{"compound": "monoclinic SrBC2", "space_group": "C2/m", "method": "r²SCAN+rVV10", "magnetic moment [μB/atom]": 0.00}
{"compound": "tetragonal YZnGaO4", "space_group": "P4_122", "method": "r²SCAN", "magnetic moment [μB/atom]": 0.00}
{"compound": "trigonal Nb4Mn6BeZn", "space_group": "P-3m1", "method": "r²SCAN", "magnetic moment [μB/atom]": 0.00}
{"compound": "cubic Ra2CaMoO6", "space_group": "Fm-3m", "method": "r²SCAN", "magnetic moment [μB/atom]": 0.00}
{"compound": "monoclinic NbV2O6", "space_group": "C2/m", "method": "r²SCAN+U", "remark": "the magnetic order is undecided", "magnetic moment [μB/atom]": 0.33}
{"compound": "monoclinic AuGaSiO5", "space_group": "P2/m", "method": "r²SCAN", "magnetic moment [μB/atom]": 0.00}
{"compound": "orthorhombic YBiHfO5", "space_group": "Pbca", "method": "r²SCAN+rVV10", "magnetic moment [μB/atom]": 0.00}
{"compound": "monoclinic Ca3RhBi3", "space_group": "P2_1/m", "method": "r²SCAN+rVV10", "magnetic moment [μB/atom]": 0.00}
{"compound": "rhombohedral Ca4TeSe3", "space_group": "R-3m", "method": "r²SCAN+rVV10", "magnetic moment [μB/atom]": 0.00}
{"compound": "orthorhombic Sr2BiFeO6", "space_group": "Cmc2_1", "method": "r²SCAN+U", "magnetic moment [μB/atom]": 0.30}
{"compound": "orthorhombic Cu2NiSnS4", "space_group": "Fmm2", "method": "r²SCAN", "magnetic moment [μB/atom]": 0.00}
{"compound": "tetragonal YCo3Si", "space_group": "P4/nmm", "method": "r²SCAN", "remark": "the magnetic order is undecided", "magnetic moment [μB/atom]": 0.59}
{"compound": "Sr2O(O3)", "space_group": "Cm", "method": "r²SCAN", "magnetic moment [μB/atom]": 0.00}
{"compound": "monoclinic TaRu", "space_group": "P2/m", "method": "revTPSS", "magnetic moment [μB/atom]": 0.00}
{"compound": "monoclinic BaTe2O7", "space_group": "C2/c", "method": "r²SCAN", "magnetic moment [μB/atom]": 0.00}
{"compound": "triclinic BaGe2O4", "space_group": "P-1", "method": "r²SCAN", "magnetic moment [μB/atom]": 0.00}